La3Sb2S (P-3m1) by r2SCAN -> volume 31.9 Å³ per atom
tetragonal Pb1 Se5 Sn4 (I4/m, No. 87) by PBEsol -> volume 26.8 Å³ per atom